Relaxed structures from a DFT study of randomly placed Cr atoms on Mo sites in Mo (Im-3m); 6.0 per 100 lattice sites, begun with parallel moments

They can include metastable forms, forms that only their symmetry keeps from distorting, and reference structures, such as a clean host or a free molecule. Many lattices were held, and may come from another functional. Learned potentials proposed many of the starting structures, and made any amorphous part.

A periodic cell (12 Cr and 188 Mo atoms), relaxed in PBEsol with the lattice free:
200
Lattice="-3.1169 -6.2185 -12.4316 3.1174 -12.4194 6.2069 -13.999 -1.5471 4.6514" pbc="T T T"
Mo -4.672 -7.794 -10.89
Mo -3.128 -9.345 -9.355
Mo -6.215 -9.338 -9.35
Mo -6.242 -6.203 -9.347
Mo -3.121 -6.218 -9.331
Mo -1.583 -14.001 -7.791
Mo -7.784 -10.898 -7.784
Mo -4.674 -10.885 -7.806
Mo -1.562 -10.883 -7.784
Mo -14.009 -7.787 -7.784
Mo -10.897 -7.769 -7.777
Mo -7.783 -7.773 -7.781
Mo -4.672 -7.766 -7.781
Mo -1.56 -7.769 -7.78
Mo -4.672 -4.636 -7.777
Mo -12.466 -12.418 -6.25
Mo -15.553 -9.342 -6.251
Mo -3.132 -15.55 -6.228
Mo -6.219 -15.534 -6.234
Mo -9.326 -12.442 -6.245
Mo -6.237 -12.45 -6.249
Mo -3.118 -12.438 -6.229
Mo -12.465 -9.331 -6.243
Mo -9.34 -9.321 -6.222
Mo -6.224 -9.326 -6.227
Mo -3.113 -9.321 -6.225
Mo -12.437 -6.201 -6.208
Mo -9.35 -6.199 -6.206
Mo -6.228 -6.209 -6.224
Mo -3.111 -6.201 -6.213
Mo -7.762 -17.083 -4.677
Cr -4.667 -17.085 -4.682
Mo -1.578 -17.088 -4.676
Mo -14.014 -13.984 -4.683
Mo -10.893 -13.98 -4.683
Mo -7.775 -13.983 -4.698
Mo -4.667 -14.002 -4.677
Mo -14.007 -10.874 -4.7
Mo -10.895 -10.869 -4.675
Mo -7.778 -10.876 -4.671
Mo -4.666 -10.881 -4.674
Mo -1.555 -10.877 -4.657
Mo -14.003 -7.763 -4.676
Mo -7.782 -7.762 -4.66
Mo -4.664 -7.764 -4.662
Mo -1.547 -7.759 -4.659
Mo -10.892 -7.743 -4.663
Mo -7.8 -4.656 -4.666
Mo -4.668 -4.649 -4.662
Mo -1.561 -13.985 -4.649
Mo -1.551 -4.65 -4.636
Mo -9.334 -18.641 -3.125
Mo -6.206 -18.625 -3.136
Mo -12.454 -15.535 -3.129
Mo -9.332 -15.532 -3.125
Mo -6.203 -15.546 -3.138
Mo -3.109 -15.532 -3.123
Mo -0.012 -15.513 -3.097
Mo -12.445 -12.424 -3.123
Mo -9.333 -12.421 -3.119
Mo -6.217 -12.429 -3.121
Mo -3.091 -12.443 -3.096
Mo -0.014 -12.438 -3.07
Mo -12.441 -9.31 -3.117
Mo -9.334 -9.309 -3.09
Mo -6.223 -9.316 -3.107
Mo -3.106 -9.319 -3.108
Mo -15.557 -6.198 -3.111
Mo -12.426 -6.193 -3.123
Mo -9.348 -6.196 -3.104
Mo -6.225 -6.209 -3.106
Mo -3.092 -6.195 -3.088
Mo -6.222 -3.102 -3.114
Mo -3.096 -3.108 -3.099
Mo -14.014 -17.084 -1.578
Mo -10.889 -17.085 -1.57
Mo -7.773 -17.082 -1.551
Mo -4.663 -17.08 -1.585
Mo -14.004 -13.979 -1.562
Mo -10.887 -13.973 -1.565
Mo -7.769 -13.976 -1.569
Mo -4.638 -13.979 -1.566
Mo -13.997 -10.867 -1.569
Mo -4.657 -10.873 -1.558
Mo -13.99 -7.755 -1.56
Mo -10.877 -4.668 -1.56
Mo -4.642 -4.656 -1.553
Mo -14.002 -4.646 -1.558
Mo -1.552 -1.571 -1.559
Cr -1.536 -13.957 -1.544
Mo -1.534 -10.9 -1.534
Mo -10.874 -10.849 -1.546
Mo -7.788 -10.85 -1.547
Mo -10.857 -7.755 -1.531
Mo -7.81 -7.758 -1.527
Mo -4.665 -7.758 -1.548
Mo -1.549 -7.747 -1.546
Mo -7.79 -4.671 -1.549
Cr -1.549 -4.657 -1.533
Mo -12.449 -18.635 -0.023
Mo -12.445 -15.526 -0.006
Mo -9.316 -15.536 0.003
Mo -6.228 -15.54 -0.002
Mo -3.09 -15.508 -0.028
Mo -0.01 -15.485 -0.017
Mo -12.441 -12.417 -0.004
Mo -9.329 -12.399 -0.004
Mo -6.21 -12.421 -0.01
Mo -3.063 -12.433 -0.019
Cr -0.005 -12.425 -0.012
Mo -12.419 -9.305 -0.005
Cr -9.332 -9.288 -0.006
Mo -6.242 -9.309 -0.001
Mo -3.102 -9.315 0.004
Mo 0.006 -9.329 0.018
Mo -12.422 -6.204 -0.004
Cr -9.332 -6.229 -0.006
Mo -6.236 -6.211 0
Mo -3.078 -6.181 0.003
Mo -0.026 -6.185 -0.001
Mo -9.338 -3.127 -0.006
Mo -6.216 -3.104 -0.007
Mo -3.073 -3.134 -0.007
Mo -0.014 -3.139 -0.008
Mo -0.004 -0.012 -0.01
Mo -10.872 -17.075 1.542
Cr -7.776 -17.075 1.547
Mo -7.774 -13.987 1.546
Mo -4.655 -13.973 1.541
Mo -1.531 -13.951 1.511
Mo 1.546 -13.952 1.534
Mo -7.786 -10.851 1.536
Mo -4.657 -10.863 1.546
Mo 1.548 -10.868 1.546
Mo -10.873 -10.846 1.537
Mo -10.859 -7.755 1.517
Mo -7.805 -7.759 1.518
Mo -10.881 -4.671 1.545
Mo -7.791 -4.677 1.534
Mo -4.644 -4.657 1.545
Cr -1.55 -4.665 1.522
Mo -7.78 -1.555 1.545
Mo -4.662 -1.537 1.542
Mo -10.89 -13.97 1.551
Mo -13.992 -10.865 1.554
Mo -1.519 -10.862 1.552
Mo -4.663 -7.758 1.567
Mo -1.542 -7.759 1.561
Mo -14.001 -7.74 1.564
Mo -14.007 -4.662 1.563
Mo -12.473 -15.503 3.113
Mo -9.323 -15.535 3.089
Mo -6.233 -15.538 3.087
Mo -12.454 -12.43 3.119
Mo -9.335 -12.418 3.115
Mo -6.221 -12.417 3.098
Mo -3.097 -12.411 3.094
Mo 0.009 -12.401 3.078
Mo -12.439 -9.306 3.1
Mo -9.328 -9.309 3.075
Mo -6.204 -9.299 3.106
Mo -3.1 -9.298 3.114
Cr 0.002 -9.315 3.098
Mo -12.447 -6.196 3.108
Mo -9.348 -6.2 3.086
Mo -6.21 -6.225 3.107
Mo -3.105 -6.215 3.094
Mo -0.015 -6.219 3.08
Mo -12.435 -3.122 3.106
Mo -9.352 -3.123 3.107
Mo -6.224 -3.108 3.097
Mo -4.666 -13.969 4.648
Mo -1.544 -13.968 4.644
Mo 1.542 -10.859 4.631
Mo -7.761 -7.762 4.639
Cr -4.658 -7.763 4.647
Mo -1.557 -7.779 4.635
Mo -10.893 -7.744 4.64
Cr -10.9 -4.656 4.641
Mo -7.798 -4.661 4.645
Mo -10.894 -13.954 4.663
Mo -7.795 -13.963 4.661
Mo -10.88 -10.876 4.661
Mo -7.787 -10.875 4.657
Mo -1.541 -10.851 4.651
Mo -4.659 -10.845 4.65
Mo -9.331 -15.507 6.202
Cr -9.341 -12.418 6.199
Mo -6.235 -12.421 6.2
Mo -3.094 -12.401 6.213
Mo -0.009 -12.41 6.207
Mo -12.46 -9.327 6.212
Mo -9.334 -9.33 6.193
Mo -6.203 -9.303 6.184
Mo -12.453 -6.201 6.18
Mo -10.877 -13.956 7.734
Mo -7.79 -13.967 7.741
Mo -10.897 -10.88 7.735
Mo -7.791 -10.879 7.735
Mo -9.335 -12.422 9.283

A periodic cell (12 Cr and 188 Mo atoms), relaxed in PBEsol with the lattice free:
200
Lattice="0.0096 -6.2011 -12.4203 -12.4214 -6.2047 3.1165 -6.2165 12.428 -6.2184" pbc="T T T"
Mo -7.79 4.676 -17.103
Mo -12.412 3.115 -15.559
Mo -9.338 3.132 -15.562
Mo -6.217 3.12 -15.542
Mo -6.216 6.225 -15.546
Mo -7.758 -1.555 -13.978
Mo -4.65 -1.575 -13.984
Mo -17.083 -1.527 -13.986
Mo -13.96 -1.52 -13.999
Mo -10.876 -1.535 -13.995
Mo -17.075 1.57 -14.002
Mo -13.962 1.558 -14.005
Mo -10.884 1.556 -14.006
Mo -7.768 1.565 -13.985
Mo -4.655 1.556 -13.985
Mo -10.87 4.67 -14.009
Mo -7.769 4.675 -13.989
Mo -4.659 4.674 -13.977
Mo -12.421 0.015 -12.452
Mo -15.523 -3.089 -12.426
Mo -12.412 -3.098 -12.429
Mo -9.301 -3.111 -12.428
Mo -6.187 -3.147 -12.442
Mo -3.11 -3.13 -12.442
Mo -15.525 0.019 -12.429
Mo -9.316 0.01 -12.428
Mo -6.207 -0.003 -12.426
Mo -3.099 -0.002 -12.427
Mo -15.525 3.121 -12.426
Mo -12.422 3.121 -12.433
Mo -9.319 3.122 -12.433
Mo -6.211 3.121 -12.423
Mo -9.314 6.232 -12.427
Mo -6.2 6.243 -12.409
Mo -13.957 -7.768 -10.868
Mo -10.846 -7.78 -10.891
Mo -7.721 -7.75 -10.893
Cr -4.667 -7.742 -10.897
Mo -13.964 -4.65 -10.869
Mo -10.853 -4.661 -10.876
Mo -7.734 -4.675 -10.894
Mo -4.667 -4.695 -10.91
Mo -1.553 -4.659 -10.887
Mo -7.756 -1.552 -10.87
Mo -4.651 -1.563 -10.875
Mo -1.546 -1.554 -10.873
Mo -13.972 -1.537 -10.873
Mo -10.864 -1.543 -10.871
Mo -17.081 1.573 -10.851
Mo -13.978 1.572 -10.868
Mo -10.87 1.57 -10.873
Mo -7.762 1.567 -10.867
Mo -4.655 1.568 -10.865
Mo -13.975 4.679 -10.86
Mo -10.87 4.682 -10.869
Mo -7.759 4.683 -10.868
Mo -4.66 4.695 -10.85
Mo -7.759 7.8 -10.855
Mo -6.187 -6.226 -9.36
Mo -12.4 -9.326 -9.335
Mo -9.313 -9.326 -9.339
Mo -12.411 -6.209 -9.315
Mo -9.298 -6.211 -9.329
Mo -3.119 -6.218 -9.344
Mo -15.524 -3.086 -9.307
Mo -12.415 -3.095 -9.311
Mo -9.306 -3.1 -9.313
Mo -6.203 -3.11 -9.323
Mo -3.1 -3.106 -9.316
Mo -15.543 0.036 -9.292
Mo -12.426 0.018 -9.315
Mo -9.313 0.014 -9.305
Mo -6.204 0.012 -9.309
Mo -3.1 0.01 -9.311
Mo -18.622 3.116 -9.286
Mo -15.544 3.117 -9.293
Mo -12.429 3.13 -9.306
Mo -9.317 3.132 -9.312
Mo -6.196 3.141 -9.298
Mo -3.117 3.135 -9.298
Mo -12.421 6.238 -9.285
Mo -6.191 6.239 -9.32
Mo -9.317 6.255 -9.311
Mo -6.221 9.339 -9.331
Mo -10.858 -7.759 -7.768
Mo -7.752 -7.759 -7.772
Mo -7.753 -4.653 -7.763
Mo -4.652 -4.653 -7.768
Mo -1.546 -4.651 -7.757
Mo -13.969 -4.645 -7.751
Mo -10.86 -4.649 -7.753
Mo -13.979 -1.531 -7.75
Mo -4.651 -1.541 -7.75
Mo -1.545 -1.547 -7.75
Cr -17.086 1.578 -7.752
Mo -14 1.577 -7.754
Mo -10.876 1.575 -7.751
Mo -7.75 4.682 -7.763
Cr -4.658 4.679 -7.768
Mo -10.874 7.797 -7.756
Mo -7.784 7.799 -7.784
Mo -4.666 7.768 -7.791
Mo -10.864 -1.539 -7.744
Mo -7.756 -1.542 -7.748
Mo -7.761 1.571 -7.749
Mo -4.655 1.584 -7.749
Mo -17.097 4.682 -7.737
Mo -13.973 4.695 -7.736
Mo -10.884 4.699 -7.742
Mo -12.414 -9.306 -6.204
Mo -12.414 -6.199 -6.192
Mo -9.307 -6.199 -6.2
Mo -6.203 -6.199 -6.206
Mo -12.418 -3.088 -6.189
Mo -9.308 -3.09 -6.186
Mo -6.2 -3.093 -6.193
Mo -3.095 -3.094 -6.179
Mo -15.557 0.022 -6.2
Mo -12.424 0.022 -6.193
Mo -9.313 0.013 -6.172
Mo -6.207 0.012 -6.183
Mo -3.097 0.008 -6.19
Mo -15.551 3.121 -6.218
Mo -9.32 3.123 -6.201
Mo -6.198 3.129 -6.215
Mo -3.111 3.124 -6.215
Mo -12.431 3.15 -6.201
Mo -15.548 6.245 -6.191
Cr -12.439 6.241 -6.186
Mo -9.346 6.235 -6.214
Mo -6.205 6.21 -6.236
Mo -9.349 9.347 -6.226
Mo -6.228 9.331 -6.234
Mo -13.979 1.574 -4.656
Mo -17.101 4.707 -4.677
Mo -13.958 4.711 -4.661
Mo -10.907 4.704 -4.658
Mo -7.771 4.663 -4.663
Mo -4.654 4.658 -4.68
Mo -13.967 7.754 -4.667
Mo -10.914 7.768 -4.673
Mo -7.785 7.775 -4.675
Mo -4.663 7.766 -4.681
Mo -10.862 -7.753 -4.637
Mo -13.971 -4.641 -4.634
Mo -10.861 -4.639 -4.625
Mo -7.753 -4.64 -4.636
Mo -4.634 -4.629 -4.629
Mo -4.637 -1.554 -4.617
Mo -13.984 -1.536 -4.641
Mo -10.85 -1.525 -4.601
Mo -7.77 -1.528 -4.616
Mo -1.546 -1.545 -4.619
Mo -7.771 1.545 -4.626
Mo -10.856 1.557 -4.634
Mo -4.653 1.554 -4.627
Mo -12.416 -6.199 -3.061
Mo -9.312 -6.19 -3.075
Mo -12.399 -3.082 -3.066
Mo -9.319 -3.059 -3.065
Mo -6.191 -3.087 -3.079
Cr -3.095 -3.085 -3.093
Mo -15.534 0 -3.118
Mo -12.385 -0.004 -3.083
Cr -9.315 -0.008 -3.075
Mo -6.204 0.014 -3.054
Mo -3.103 -0.005 -3.079
Mo -15.531 3.125 -3.115
Mo -12.422 3.131 -3.109
Mo -9.317 3.089 -3.104
Mo -6.199 3.084 -3.092
Mo -3.107 3.079 -3.095
Mo -15.532 6.236 -3.133
Cr -12.436 6.225 -3.137
Mo -9.351 6.216 -3.117
Mo -6.221 6.208 -3.118
Cr -10.842 -1.547 -1.551
Mo -1.565 -1.544 -1.577
Mo -10.842 1.517 -1.567
Mo -1.537 1.528 -1.572
Mo -13.966 1.556 -1.556
Mo -13.953 -4.666 -1.515
Mo -10.874 -4.647 -1.501
Mo -7.751 -4.65 -1.516
Mo -13.949 -1.554 -1.545
Mo -7.769 -1.524 -1.541
Mo -4.667 -1.527 -1.524
Mo -7.742 1.517 -1.548
Cr -4.667 1.525 -1.534
Cr -12.41 -6.191 0.026
Mo -12.391 -3.13 0.011
Mo -9.331 -3.103 0.004
Mo -6.2 -3.08 0.016
Mo -15.524 -0.003 -0.003
Mo -12.394 -0.026 -0.016
Mo -9.302 -0.023 -0.035
Cr -6.191 -0.011 -0.004
Mo -3.155 -0.005 -0.013
Cr -10.881 -4.667 1.539
Mo -12.418 -6.194 3.07

A periodic cell (12 Cr and 188 Mo atoms), relaxed in PBEsol with the lattice free:
200
Lattice="-0.0004 12.4254 6.2131 0 6.2121 -12.4248 -15.5446 0.0004 0.0001" pbc="T T T"
Mo -9.333 6.211 -12.423
Mo -6.215 6.223 -12.416
Mo -3.105 6.218 -12.419
Mo -14.01 7.78 -10.853
Mo -10.89 7.767 -10.869
Mo -7.767 7.773 -10.865
Mo -4.656 7.796 -10.864
Mo -1.545 7.784 -10.85
Mo -12.445 6.209 -9.316
Mo -9.327 6.206 -9.314
Mo -6.214 6.218 -9.293
Mo -3.106 6.223 -9.311
Mo -0.002 6.234 -9.317
Mo -12.467 9.324 -9.318
Mo -9.329 9.32 -9.317
Mo -6.191 9.334 -9.329
Mo -3.084 9.348 -9.315
Cr -0.023 9.34 -9.297
Mo -9.329 12.423 -9.315
Mo -3.1 12.393 -9.319
Mo -0.02 12.384 -9.279
Mo -10.896 4.64 -7.754
Mo -13.979 4.652 -7.756
Mo -1.554 4.671 -7.767
Mo -14.013 7.789 -7.777
Mo -10.885 7.764 -7.764
Mo -7.756 7.753 -7.75
Mo -1.543 7.814 -7.78
Mo -14.048 10.877 -7.766
Mo -10.897 10.875 -7.763
Mo -7.762 10.868 -7.765
Mo -4.632 10.869 -7.791
Cr -1.532 10.877 -7.767
Mo -7.774 13.972 -7.763
Mo -4.648 13.966 -7.772
Mo -7.761 4.669 -7.75
Mo -4.674 4.676 -7.743
Mo -4.666 7.762 -7.747
Mo -1.533 13.93 -7.731
Mo -14.001 13.965 -7.738
Mo -10.905 13.987 -7.748
Mo -0.02 9.366 -6.251
Mo -15.526 3.113 -6.216
Mo -9.343 3.107 -6.215
Mo -6.221 3.128 -6.208
Mo -3.106 3.114 -6.212
Mo -12.435 6.198 -6.209
Mo -9.31 6.21 -6.211
Cr -6.215 6.216 -6.201
Mo -3.128 6.224 -6.203
Mo -0.005 6.229 -6.216
Mo -12.45 9.327 -6.215
Mo -9.323 9.318 -6.208
Mo -6.209 9.299 -6.212
Mo -3.089 9.34 -6.23
Mo -12.463 12.443 -6.214
Mo -9.335 12.424 -6.192
Mo -6.205 12.416 -6.216
Mo -3.052 12.42 -6.223
Cr -0.023 12.424 -6.219
Mo -15.542 15.485 -6.198
Cr -12.451 15.524 -6.206
Mo -9.351 15.524 -6.207
Mo -6.216 15.526 -6.211
Mo -3.083 15.506 -6.2
Mo -12.442 18.62 -6.208
Mo 0 18.627 -6.206
Mo -10.892 4.65 -4.671
Mo -13.98 4.652 -4.67
Mo -7.755 4.678 -4.667
Mo -1.559 4.669 -4.651
Mo -13.994 7.773 -4.661
Mo -10.879 7.768 -4.656
Mo -7.75 7.753 -4.669
Mo -1.562 7.783 -4.664
Mo -14.009 10.895 -4.684
Mo -4.651 10.868 -4.67
Mo -1.535 10.911 -4.706
Mo -14.009 13.976 -4.687
Mo -10.894 13.976 -4.658
Mo -4.637 13.974 -4.665
Cr -1.534 13.957 -4.683
Mo -13.984 17.063 -4.669
Mo -10.902 17.064 -4.668
Mo -7.776 17.08 -4.653
Mo -4.657 17.087 -4.651
Mo -1.55 17.063 -4.657
Mo -4.675 4.681 -4.643
Mo -4.673 7.753 -4.649
Mo -10.873 10.889 -4.647
Mo -7.783 10.879 -4.647
Mo -7.785 13.959 -4.646
Mo -0.008 12.444 -3.155
Mo -12.438 3.112 -3.123
Mo -9.326 3.113 -3.108
Mo -6.203 3.132 -3.09
Mo -3.122 3.13 -3.085
Mo -0.003 3.111 -3.099
Mo -12.439 6.214 -3.088
Mo -9.318 6.218 -3.105
Mo -6.185 6.215 -3.089
Mo -3.143 6.218 -3.07
Mo -0.008 6.217 -3.099
Mo -12.435 9.323 -3.105
Mo -9.322 9.335 -3.107
Mo -6.202 9.299 -3.098
Mo -3.121 9.305 -3.103
Mo -0.005 9.328 -3.122
Mo -12.424 12.432 -3.114
Cr -9.327 12.422 -3.108
Mo -6.23 12.419 -3.111
Mo -3.092 12.433 -3.135
Mo -12.44 15.526 -3.109
Mo -9.336 15.508 -3.105
Mo -6.214 15.529 -3.102
Mo -3.093 15.519 -3.12
Mo -0.007 15.52 -3.125
Mo -10.883 1.555 -1.555
Mo -7.768 1.562 -1.551
Mo -7.745 4.667 -1.551
Cr -4.658 7.737 -1.554
Mo -7.747 7.763 -1.556
Mo -1.576 7.761 -1.552
Mo -4.663 10.845 -1.561
Mo -13.989 10.875 -1.564
Mo -10.868 10.887 -1.57
Mo -7.781 10.881 -1.571
Mo -1.556 10.871 -1.574
Mo -13.977 13.994 -1.553
Mo -10.884 13.978 -1.559
Mo -7.789 13.966 -1.568
Mo -4.661 13.976 -1.559
Mo -1.549 13.982 -1.582
Mo -13.995 1.552 -1.548
Mo -4.661 1.587 -1.544
Mo -1.559 1.558 -1.544
Mo -13.985 4.674 -1.533
Mo -10.892 4.675 -1.541
Cr -4.662 4.687 -1.531
Mo -1.58 4.665 -1.535
Mo -13.985 7.753 -1.538
Mo -10.892 7.756 -1.539
Mo -12.444 3.124 0.002
Mo -9.322 3.113 0.002
Mo -6.183 3.145 0.005
Mo -3.134 3.145 0.016
Mo -0.009 3.11 0.031
Mo -15.539 6.207 0.017
Cr -12.438 6.213 0.004
Mo -9.337 6.212 0.001
Mo -6.17 6.196 -0.021
Mo -3.148 6.193 -0.008
Mo -12.439 9.303 0.004
Mo -9.325 9.316 -0.005
Mo -6.201 9.295 -0.018
Mo -3.12 9.292 -0.018
Mo -0.003 9.311 -0.004
Mo -15.542 12.429 -0.014
Mo -12.434 12.441 -0.007
Mo -9.33 12.428 -0.022
Mo -6.219 12.425 -0.006
Mo -3.106 12.421 -0.009
Cr -12.438 15.533 -0.008
Mo -10.898 4.673 1.543
Cr -4.65 4.666 1.531
Mo -13.981 7.743 1.548
Mo -10.898 7.749 1.545
Mo -4.659 7.736 1.528
Mo -7.765 7.758 1.548
Mo -7.771 10.87 1.547
Mo -4.66 10.86 1.548
Mo -1.554 10.865 1.548
Mo -13.979 13.994 1.538
Mo -10.897 13.994 1.534
Mo -1.56 4.645 1.594
Mo -14.005 4.659 1.567
Mo -7.748 4.662 1.55
Mo -1.557 7.747 1.562
Mo -13.994 10.867 1.554
Mo -10.884 10.87 1.552
Mo -7.775 13.985 1.551
Mo -4.662 13.987 1.557
Mo -1.551 13.982 1.55
Mo -12.453 6.209 3.096
Mo -6.194 6.196 3.084
Mo -15.543 9.297 3.115
Mo -12.442 9.309 3.127
Mo -9.333 9.314 3.109
Mo -6.215 9.31 3.102
Mo -3.105 9.304 3.106
Mo -12.441 12.423 3.108
Mo -9.329 12.427 3.101
Mo -6.216 12.43 3.109
Mo -3.107 12.428 3.108
Mo -0.001 12.42 3.107
Mo -13.981 10.845 4.678
Mo -10.901 10.855 4.676
Mo -7.776 10.871 4.661
Mo -4.66 10.874 4.663
Mo -1.549 10.854 4.664
